| crystal | space group | case | method | remark | result |
|---|---|---|---|---|---|
| TaWMoN3 (tantalum tungsten molybdenum nitride) | R3 | biaxially strained by +1.5% in the (0001) plane | optB88-vdW | - | volume per atom 10.7 Å³/atom |
| TaNbC2 | Pmm2 | - | GGA-PBEsol | - | density 10.92 g/cm³; average distance from each atom to its closest neighbor 2.251 Å |
| LaYAl2O6 (lanthanum yttrium aluminum oxide) | P-3m1 | - | GGA-PBEsol | - | hole effective mass m_h* harmonically averaged over directions 1.624 m_0 |
| Hf3N2O3 | Cmcm | - | GGA-PBE | - | theoretical minimum direct band gap 3.492 eV |
| Ba2PSbSe6 | Fm-3m | - | LDA | - | formation enthalpy -0.79 eV atom⁻¹ |
| WVS2Te2 | - | isolated sheet, biaxial strain ε_∥ = +3% | GGA-PBEsol | doubtful | density of states within about 0.2 eV of the Fermi energy 0.501 states/eV per atom |
| In3Au2AlSb6 | C222 | - | GGA-PBEsol | - | volume per atom 31.5 Å³/atom |
| InCu3O2 (indium copper oxide) | Pmma | - | LAK | - | density of states within about 0.4 eV of the Fermi energy 0.114 states/eV per atom |
| MoReS2Se2 | Cm | uniaxial [010] strain of -0.8% | PBE+D3(BJ) | - | maximum first-shell Mo–neighbour separation r_max 2.563 Å; strain averaged over the two transverse directions 0.198 % |
| NbWCo6 | P-6m2 | - | GGA-PBEsol | doubtful | volume per atom 11.3 Å³/atom |
| Ge2BiSbTe5 | Cm | - | GGA-PBEsol | - | volume per atom 30.5 Å³/atom |
| PtMn3O7 (platinum manganese oxide) | P2_1/m | - | PBE+U | - | volume per atom 11.3 Å³/atom |